DFT results

## triclinic cesium lead palladium bromide CsPb2PdBr8 (P-1, No. 2)
r2SCAN+rVV10 results
Cs 5p orbital occupancy per atom: 6.0
centroid of the occupied Cs 5p PDOS (E_VBM = 0): -7.15 eV
Pb 6s orbital occupancy per atom: 2.0
centroid of the occupied Pb 6s PDOS (E_VBM = 0): -6.88 eV
Pb 6p orbital occupancy per atom: 1.4
Pd 4d orbital occupancy per atom: 8.7

## orthorhombic Y-Co-Sn compound Y3Co6Sn5 (Immm, No. 71)
DFT (r2SCAN) results
Sn 5p orbital occupancy per atom: 3.0
centroid of the occupied Sn 5p PDOS (E_F = 0): -3.15 eV

## orthorhombic Ti3GeC (Pnma, No. 62)
DFT (r2SCAN) results
C 2p orbital occupancy per atom: 3.4
centroid of the occupied C 2p PDOS (E_F = 0): -3.49 eV

## trigonal Pb2As2Po5 (P-3m1, No. 164)
r2SCAN+rVV10 results
As 4p orbital occupancy per atom: 3.1
centroid of the occupied As 4p PDOS (E_F = 0): -3.59 eV
Po 6p orbital occupancy per atom: 4.1
centroid of the occupied Po 6p PDOS (E_F = 0): -2.53 eV

## tetragonal barium palladium indium silicide BaPdInSi2 (I4mm, No. 107)
DFT (r2SCAN) results
Ba 5p orbital occupancy per atom: 5.9
centroid of the occupied Ba 5p PDOS (E_F = 0): -13.29 eV
Pd 4d orbital occupancy per atom: 9.3
centroid of the occupied Pd 4d PDOS (E_F = 0): -3.69 eV
In 5s orbital occupancy per atom: 1.3
centroid of the occupied In 5s PDOS (E_F = 0): -5.36 eV

## orthorhombic Sc3AsP (Pmmn, No. 59)
DFT (r2SCAN) results
P 3p orbital occupancy per atom: 4.1
centroid of the occupied P 3p PDOS (E_F = 0): -3.65 eV

## Cs2K3TlI6 (C2/m)
r2SCAN+rVV10 results
Tl 6p orbital occupancy per atom: 0.9
I 5p orbital occupancy per atom: 5.7
centroid of the occupied I 5p PDOS (E_VBM = 0): -0.84 eV

## monoclinic NaNi2H3S2O10 (C2/m, No. 12)
r2SCAN+U results
Ni 3d orbital occupancy per atom: 8.2
centroid of the occupied Ni 3d PDOS (E_VBM = 0): -2.64 eV
H 1s orbital occupancy per atom: 0.3
centroid of the occupied H 1s PDOS (E_VBM = 0): -7.58 eV
S 3p orbital occupancy per atom: 1.2
centroid of the occupied S 3p PDOS (E_VBM = 0): -6.79 eV